Simulation summary

Q: What does r²SCAN+rVV10 give for a cluster of 4 iron atoms on adsorbate-free CoSi$_{2}$(111) whose surface is a Si-Co-Si trilayer (most stable structure that is 3D or stands on the surface)?
A: The shortest Fe-Fe internuclear distance in the cluster is 2.25 Å, the shortest distance to a surface Si atom is 2.28 Å, the sum of the Bader charges of the cluster atoms is 0.64 e, the μ$_{spin}$(cluster), Hirshfeld is 11.5 Bohr magnetons and the adhesion energy relative to the free cluster frozen in its supported geometry (positive = bound) is 8.97 eV.